{"compound": "orthorhombic AsBeGeP", "space_group": "No. 24", "method": "DFT-PBEsol", "bulk modulus [GPa]": 83}
{"compound": "orthorhombic Ag2CuSn", "space_group": "No. 31", "method": "PET-OMat-S (machine-learned potential)", "bulk modulus [GPa]": 81}